With r²SCAN molecular dynamics, we obtain for one impact of a neutral 25 eV Ne atom on Si3N4 (amorphous, rearranged, with NH2 and NH) (at normal incidence, lateral offsets 1.12 Å from N (4.2 Å down from the top) and 0.41 Å from Si (5.2 Å down from the top), surface at 0 K) (remark: one trajectory, not a mean; a learned potential made the glass) a greatest depth of the Ne (below the host's highest atom, negative above it) of 4.27 Å, a closest approach of the projectile to any H atom of 1.61 Å, a closest approach of the projectile to any N atom of 1.55 Å, a closest approach of the projectile to any Si atom of 1.37 Å, a greatest recoil energy of any of the slab's Si atoms of 2.90 eV and a greatest recoil energy of any of the slab's N atoms of 5.15 eV.